Computed values

In4AlPAs4 in Cm, -1% biaxial strain in the (010) plane / r2SCAN meta-GGA / maximum distance from As to its first-shell neighbors: 2.632 angstrom / strain perpendicular to the (010) plane: 0.676 %
SnPbSSe, sheet / AM05 (remark: without LO-TO splitting) / ω_max(Γ): 261 cm^-1
Fe3N4 in Fd-3m / DFT (PBEsol) / enthalpy of formation: 0.00 eV per atom
Hg2ZnTe3 in C2, +1% biaxial strain in the (001) plane / DFT-LDA (remark: doubtful) / orientationally averaged effective hole mass (harmonic average): 0.509 m₀
In2TeS in Fmmm, -1% biaxial strain in the (001) plane / MACE-MPA-0 (machine-learned potential) / energy difference ΔE with respect to the unstrained lattice: 1.040 meV atom⁻¹ / mean in-plane normal stress in the tension-positive convention: -0.541 GPa
Mo6IrPt in Pm-3 / PET-OMat-S (machine-learned potential) / incompressibility: 257 GPa
Ge2SeTe in R-3m / DFT (PBEsol) / V/N: 24.4 A^3/atom
Ga3AlN4 in P3m1, +3% biaxial strain in the (0001) plane / PET-MAD-S 1.6 (machine-learned potential) (remark: without LO-TO splitting) / ω_max(Γ): 749 cm^-1